crystal  symmetry  system  method  remark  mean bond-length relaxation (d_relaxed − d_ideal)/d_ideal from the ideal cut [%]  maximum internuclear distance across the wire [Å]
IrSi  Pnma  free-standing 0.44 nm diameter [100] nanowire, 6 atoms per repeat, as Ir3Si3  r²SCAN  partly reconstructed from the ideal cut; magnetic here, unlike the bulk, perhaps spuriously  -1.7  4.2
PtSi  No. 62  free-standing 0.44 nm diameter [001] nanowire, 6 atoms per repeat, as Pt3Si3  r²SCAN  partly reconstructed from the ideal cut  -5.3  3.8
Ta  Im-3m  free-standing 0.75 nm diameter [111] nanowire, 7 atoms per repeat  r²SCAN  magnetic here, unlike the bulk, perhaps spuriously  -3.9  5.1
Co  No. 225  free-standing 0.56 nm diameter [111] nanowire, 14 atoms per repeat  PBEsol  -  -3.6  4.8
Al  No. 225  free-standing 2.11 nm diameter [100] nanowire, 88 atoms per repeat  r²SCAN  -  -0.3  20.2
Os  P63/mmc  free-standing 0.48 nm diameter [10-10] nanowire, 6 atoms per repeat  r²SCAN  magnetic here, unlike the bulk, perhaps spuriously  -5.4  3.2